compound, case, theory, site spin magnetisation (Voronoi-cell integration) [electrons]
monoclinic hafnium dioxide, "aluminum substitutional on hafnium adjacent to interstitial copper (Al_Hf–Cuᵢ), charge +1, spin 1/2, about C1 symmetry, nucleus: Hf with 7 O at 2.04 to 2.22 Å, 3.88 Å from the atom with the most spin", DD-PBE0 on HSE06 geometries, 0.003